PET-OMat-S (machine-learned potential) run on PdNiSn4 [R-3m] finished: elastic constant C44 = 17.46 GPa, Poisson's ratio (Hill average) = 0.439, longitudinal speed of sound in a polycrystal = 3.295 km/s, transverse speed of sound in a polycrystal = 1.084 km/s, elastic Debye temperature = 130.7 K
SevenNet-l3i5 (machine-learned potential) run on YFe2SiP [I4mm, no. 107] finished: elastic constant C44 = 74.56 GPa, Poisson's ratio (Hill average) = 0.283, longitudinal speed of sound in a polycrystal = 6.358 km/s, transverse speed of sound in a polycrystal = 3.496 km/s, elastic Debye temperature = 476.6 K
DFT (PBEsol) run on CaLaPdCu [F-43m, no. 216] finished: elastic constant C44 = 25.29 GPa, Poisson's ratio (Hill average) = 0.328, longitudinal speed of sound in a polycrystal = 3.855 km/s, transverse speed of sound in a polycrystal = 1.952 km/s, elastic Debye temperature = 231.5 K
DFT-LDA run on Al2NP [R3m] finished: elastic constant C44 = 49.73 GPa, Poisson's ratio (Hill average) = 0.289, Vickers hardness (empirical estimate) = 8.531 GPa, longitudinal speed of sound in a polycrystal = 8.245 km/s, transverse speed of sound in a polycrystal = 4.491 km/s, elastic Debye temperature = 609.3 K